Computed values

## trigonal Pt2ZnHgSi4 (P-3m1)
DFT-LDA results
remark: doubtful: the cell and its end members may not have kept one structure
E_mix (ref. PtZnSi2 and PtHgSi2, both P-3m1): -4.563 meV/atom